First-principles data

## Si vacancy with added H near the interface of SiO2 on the polar faces of 4H-SiC, depth 3.2 Å in the 4H-SiC, SiO2 on Si-face (0001), interface 1
HISS results
remark: one site in one model; shallow levels aren't counted; the passivant doesn't stay bonded at the defect; the defect moves or rebonds away from this site; a broken-symmetry spin state
stable charge state at the VBM of 4H-SiC: 3 e
defect charge state with the Fermi level at the conduction band edge of 4H-SiC: -3 e